{"compound": "Sb₂AsP₉", "space_group": "P1, No. 1", "method": "optB88-vdW", "density of states within about 0.4 eV of the Fermi energy [states/eV per atom]": 0.193, "formation energy referenced to the Pm phases of AsP₃ and SbP₃ [meV per atom]": 5.507}
{"compound": "Hf₄Zr₄SiGe₃", "space_group": "I4mm, No. 107", "method": "DFT-r2SCAN", "density of states within about 0.4 eV of the Fermi energy [states/eV per atom]": 0.646}
{"compound": "CdZn₃Ru₂Ti₆", "space_group": "I4mm, No. 107", "method": "AM05", "density of states within about 0.4 eV of the Fermi energy [states/eV per atom]": 0.703}
{"compound": "Cu₃AsSe₄", "space_group": "P4̄3m, No. 215", "method": "r2SCAN-L", "density of states within about 0.4 eV of the Fermi energy [states/eV per atom]": 0.513}
{"compound": "HgAl2", "space_group": "Fm-3m", "method": "DFT-HSE06", "density of states within about 0.4 eV of the Fermi energy [states/eV per atom]": 0.222}
{"compound": "beta-ZnPd", "space_group": "P4/mmm, No. 123", "method": "DFT (LDA)", "density of states within about 0.4 eV of the Fermi energy [states/eV per atom]": 0.322}
{"compound": "NiCo₂Si₃P₆", "space_group": "C2, No. 5", "method": "OFR2", "density of states within about 0.4 eV of the Fermi energy [states/eV per atom]": 0.480}
{"compound": "AuAg₃La", "space_group": "Imm2, No. 44", "method": "DFT-r2SCAN", "density of states within about 0.4 eV of the Fermi energy [states/eV per atom]": 0.406, "frequency of the highest optical mode at Γ in the computed cell [1/cm]": 190.3}